Au2HgSiSTe3 in Cm
functional: TASK
mean electron effective mass: 0.26 electron masses

CaBiSe2F in P4/nmm
functional: AM05
hole mass (harmonic mean over directions): 0.193 m_e

In4Ga3AlAs8 in P-4m2
functional: DFT (PBEsol)
remark: doubtful: the gap is so narrow that the bands may be crossed or inverted
calculated smallest direct gap: 0.021 eV

PbZn4Te5 in I4/mmm
functional: DFT (r2SCAN)
lattice constant a: 4.246 Å
lattice constant c: 28.89 Å
density: 7.056 g/cm³
mean distance to the nearest neighbour: 2.813 Å